Within AM05, ZnHg3SSeTe2 (Cm, No. 8) is found to have a mixing enthalpy with respect to I-42m Hg4SSeTe2 and I-42m Zn4SSeTe2 of 3.608 meV/atom.
Within AM05, Zn3HgSSeTe2 (Cm, No. 8) is found to have a mixing enthalpy with respect to I-42m Hg4SSeTe2 and I-42m Zn4SSeTe2 of 5.910 meV/atom.